DFT results

We ran r2SCAN on Ru substituting for Al at the coincidence interface of NiAl(110) with Si-terminated 3C-SiC(111) (solute on an Al site 0.6 Å from the interface, one per 1.16 nm², 10:14 cell match, 10.9° rotation, SiC strain 1.4% and -0.6%) (remark: not checked against measurements; an idealized interface, with no sites tried inside the SiC) and found that its energy of the segregated solute minus that of the solute on a substitutional site in bulk NiAl is -0.67 eV.

We ran r2SCAN on Cu substituting for Ni at the Σ5 (210)[001] symmetric tilt grain boundary in NiAl with the CsCl structure (Γ = 1/0.73 atoms/nm²) (remark: not checked against measurements) and found that its ΔE_seg for the lowest-energy segregation site, bulk NiAl substitutional reference (negative = attractive) is -0.31 eV.